According to rev-vdW-DF2, (CH3)2NNH2 adsorbed on Mo(110) precovered with 1.1 PhMe per nm² (supercell area of 1.75 nm²) (remark: this method missed its lab check on clean surfaces) has an adsorption energy (negative if bound) of -1.53 eV.
According to r2SCAN with HSE06 band edges, a Pb-on-Mg substitution (PbMg) in ZnMgO$_2$ in No. 26 (chemically ordered alloy, growth conditions giving the lowest formation energy, Δμ(Pb) = 0 eV, Δμ(Mg) = -3.45 eV with respect to elemental Pb and Mg) (remark: the host itself is unstable; the chemical potentials are unsure; an unsure finite-size correction; not checked against measurements) has a formation energy with Fermi level at valence band top (charge +2) of -2.27 eV.
According to ωB97M-V//r2SCAN+rVV10, pyridine adsorbed on bare Ge(111), with adatoms and rest atoms (2×2) (molecularly adsorbed at 0.60 per nm²) (remark: the same calculation in r2SCAN+rVV10 missed its lab check) has an adsorption energy (negative if bound) of -0.99 eV.
At the rev-vdW-DF2 level, SiH$_3$CH$_3$ on the Si-terminated CoSi$_2$(111) surface bearing 0.7 1,4-diisopropyl-1,4-diazabutadiene ligands per nm² (1.49 nm² cell, iPr-dad: 1,4-diisopropyl-1,4-diazabutadiene) (remark: this method missed its lab check on clean surfaces; the clean surface's cell may differ in width) shows a change in adsorption energy from the clean surface (positive if weaker) of -0.09 eV.
At the RPBE//rev-vdW-DF2 level, the reaction CH2NH2* → CH2* + NH2* on Si/Ti-terminated Ti5Si3(0001) (remark: the program warned about an electronic state) shows an activation barrier from the adsorbed reactant of 0.70 eV.
According to DFT (r2SCAN), the complex formed by a Lu-on-Hf substitution and an O-site vacancy (LuHf–VO) in baddeleyite-type HfO$_2$ (O site (4 × Hf, 2.14–2.25 Å), q = -1) (remark: the vacancy's electrons may be shared out unevenly) has a Bader charge of O (one atom 2.2 Å from the defect's centre) of -1.38 e, a Bader charge of O (one atom 2.3 Å from the defect's centre) of -1.37 e, a Bader charge of O (one atom 2.4 Å from the defect's centre) of -1.31 e, a Bader charge of Hf (one atom 2.6 Å from the defect's centre) of 1.97 e, a Bader charge of Hf (one atom 2.8 Å from the defect's centre) of 2.38 e and a Bader charge of O (one atom 2.8 Å from the defect's centre) of -1.31 e.
At the HISS level, interstitial-type Ga defect near the boundary of non-crystalline HfO$_2$ on non-crystalline In$_3$GaZn$_2$O$_8$ (3.5 Å into the amorphous HfO2 from interface 1, bonded to 5 O at charge +3, bonded to 1 Hf + 3 O at charge +1) (remark: one site in one model; shallow levels aren't counted) shows a stable charge across the gap of amorphous In3GaZn2O8 of 3 e.
According to DD-r2SCAN, the complex formed by a Li-on-Ga substitution and a Mg-on-Ga substitution (LiGa–MgGa) in hexagonal GaN (μ$_{tot}$(q = 0) = 1 μB, μ$_{tot}$(q = -1) = 2 μB, q = -1 in a metastable atomic configuration) (remark: from an extrapolated curve; such barriers missed their lab check, and real ones can be far lower) has a classical capture barrier from the configuration-coordinate curves (hole capture at charge -1) of 1.29 eV.
At the LAK on r2SCAN geometries level, an In atom (bonded to 6 O; 1.81 Å from the defect) at an O vacancy (charge +2; the missing O was bonded to 2 In and 2 Ga; nearest metals In at 1.8 Å, Ga at 2.1 Å, In at 2.2 Å, Ga at 2.6 Å and Ga at 3.4 Å) in amorphous In-Ga oxide (In:Ga = 2:1) (remark: such values missed their lab check, which had only other elements; a learned potential made the glass; includes a lasting rearrangement of the glass) shows a quadrupole coupling C_Q of ¹¹⁵In of 158 MHz.
According to DFT (LDA), a 6-layer stack of BN in Ab Bc Ca Ab Ca Ab stacking (site order: bottom to top, uppercase = anion) (remark: not checked against measurements) has a lattice constant (fixed at the lone layer's) of 2.489 Å, an electrostatic potential step (vacuum above minus below) of 446.4 mV and an out-of-plane 2D polarization (positive upward) of 3.953 pC/m.
According to rev-vdW-DF2, an adsorbed Cl atom on the Si-terminated Mo$_3$Si(110) surface precovered with 8.9 O atoms/nm² (supercell area of 1.35 nm²) (remark: the surface itself rearranges; the layer has a lower arrangement that the search missed) has a shortest bond from adsorbate Cl to surface Si of 2.08 Å.
According to rev-vdW-DF2, HCOO adsorbed on Ir(211) precovered with 1.6 hfac per nm² (1.82 nm² cell, hfac: hexafluoroacetylacetonate) (remark: this method missed its lab check on clean surfaces) has a formation energy (against H2O(g), CH4(g) and H2(g)) of 0.39 eV.
At the DFT (r2SCAN) level, Li diffusion via vacancies in VN in No. 187 (substitutional on the V site, paired with a V vacancy, chemical potentials limited by the elemental phases or spontaneous vacancy formation, competing compounds neglected) (remark: this method missed its lab check; a structure wasn't relaxed in its final electronic state; diffusion in real samples may be far faster) shows an activation energy of diffusion with equilibrium vacancies (V-rich) of 6.32 eV and an activation energy of diffusion with equilibrium vacancies (N-rich) of 3.61 eV.
According to RPBE//rev-vdW-DF2, HCOO/Rh(111) with 1.3 acac nm⁻² preadsorbed (1.57 nm² cell, acac: acetylacetonate) (remark: the same calculation in rev-vdW-DF2 missed its lab check on clean surfaces) has a formation energy (against H2O(g), CH4(g) and H2(g)) of 2.09 eV.
According to PBEsol ΔSCF on r2SCAN+rVV10 geometries, a C atom (bonded to 3 H and In; C-In 2.11 Å) of intact adsorbed InMe3 on AlN(0001), with three F for every four top Al atoms (coverage 1.00 per nm²) (remark: its lab check passed, but had no case like this; the slab has an unscreened polarization field; partly dissociated, with a bond stretched by over 18%; the slab's own field lowers the top's lines by roughly 0.55 eV against the substrate's; at best metastable, as a reacted form is lower; a bond of the surface opens) has a core-level C 1s binding energy (from the vacuum level of the adsorbate-free surface, calibrated to one measured line) of 290.75 eV.
At the PBEsol at r2SCAN's lattice level, a vacancy of Al next to interstitial H in rhombohedral LaAlO3 in R-3c (charge -2, C1 symmetry) (remark: the structure changed as it relaxed) shows a bond length H-O (at the defect) of 0.997 Å and a distance H···O (to the nearest acceptor that the defect's H faces) of 2.078 Å.
According to DFT (r2SCAN), a Zn atom (bonded to 4 O; 3.33 Å from the defect) at an O vacancy (charge 0; the missing O was bonded to 1 In and 3 Zn; nearest metals In at 1.5 Å, Zn at 1.9 Å, Zn at 2.2 Å, Zn at 2.9 Å and Zn at 3.3 Å) in amorphous indium zinc oxide with an atomic In:Zn ratio of 1:1 (remark: not checked against measurements; a learned potential made the glass; with the core hole its sign may differ) has an initial-state Zn 1s binding-energy shift (relative to its element's mean in the defect-free film) of 0.06 eV and an initial-state Zn 1s binding-energy shift (relative to the same atom without the defect) of 0.06 eV.
At the hybrid DFT (HSE06) level, a vacancy of O in wurtzite BeO in P63mc (net spin 0 μB at charge 0 and 1 μB at charge -1) (remark: one charge is never the lowest (negative U); such values missed their lab check) shows a relaxation energy (charge 0, from the geometry of charge -1) of 1.62 eV, a Huang Rhys factor (charge 0, from the geometry of charge -1) of 19, an effective phonon energy (charge 0, along the 0/-1 configuration coordinate) of 77 meV, a relaxation energy (charge -1, from the geometry of charge 0) of 1.38 eV, a Huang Rhys factor (charge -1, from the geometry of charge 0) of 16 and an effective phonon energy (charge -1, along the 0/-1 configuration coordinate) of 75 meV.
At the DFT (r2SCAN) level, an O atom (bonded to 2 In and 2 Zn; to 2 In and 1 Zn without the defect; 3.53 Å from the defect) at interstitial H (charge +1; as a hydroxyl; nearest metals Zn at 2.3 Å, Zn at 2.5 Å, In at 2.7 Å, In at 2.7 Å and In at 2.7 Å) in amorphous In-Zn oxide (In:Zn = 1:2) (remark: not checked against measurements; a learned potential made the glass; without the cell's charged background, about 0.2 eV higher per unit of positive charge; with the core hole its sign may differ) shows an initial-state O 1s binding-energy shift (relative to its element's mean in the defect-free film) of -0.23 eV and an initial-state O 1s binding-energy shift (relative to the same atom without the defect) of 0.25 eV.
According to PBEsol on r2SCAN geometries, the recoil ejection of F from the surface of α-cristobalite SiO$_2$(101) with 4.9 single silanols per nm² after addition of 4.9 HF per nm² (kick along the outward normal to the F atom, which has no covalent bonds to the surface and lies 1.97 Å below the highest atom, 1.63 nm² cell at 0 K) (remark: not checked against measurements; it's an ion on the surface but leaves neutral, so this includes moving an electron) has a frozen-atom removal energy (to take neutral F far away with every atom frozen) of 7.32 eV.
At the RPBE//rev-vdW-DF2 level, Hf(CH$_2$)* → Hf* + CH$_2$* on the Si-terminated HfSi(210) surface (b < c < a setting) (remark: this method puts whole depositions too far uphill) shows a reaction energy (each species adsorbed separately) of 0.56 eV.
At the DFT (r2SCAN) level, a Zn atom (bonded to 4 O; 3.30 Å from the defect) at an O vacancy (charge +2; the missing O was bonded to 1 Ga and 3 Zn; nearest metals Zn at 1.7 Å, Ga at 2.3 Å, Ga at 2.6 Å, Zn at 2.8 Å and Zn at 2.8 Å) in a-InGaZnO (In:Ga:Zn = 1:3:6) (remark: such values missed their lab check; a learned potential made the glass; includes a lasting rearrangement of the glass) shows a quadrupole coupling C_Q of ⁶⁷Zn of -20.6 MHz and a field-gradient asymmetry η of 0.56.
According to RPBE ΔSCF on r2SCAN+rVV10 geometries, a C atom (in C6H6N; bonded to H and 2 C, and to Ru of the surface; C-C 1.43 to 1.44 Å, C-surface Ru 2.49 Å; one of 2 alike) of the adsorbed product of the step aniline → NHPh* + H* (aniline dissociates at a bond to H) on adsorbate-free Ru (0001) facet (adsorbate coverage of 0.99 per nm²) (remark: not checked against measurements; the product may have lower forms) has a core-level C 1s binding-energy shift (relative to C bonded to H and 2 C in gaseous aniline, C-C 1.39 to 1.40 Å, after adding the adsorbate-free surface's work function) of -0.40 eV.
According to optB88-vdW//rev-vdW-DF2, NiCl$_2$ on the Ni/Si-terminated NiSi(010) surface (b < a < c setting) (remark: the same calculation in rev-vdW-DF2 missed its lab check on binding energies; some starts fell apart, so it may be short-lived) has a harmonic free energy of adsorption at 10 Pa (200 °C) of -2.39 eV, a harmonic free energy of adsorption at 10 Pa (300 °C) of -2.13 eV and a harmonic free energy of adsorption at 10 Pa (400 °C) of -1.86 eV.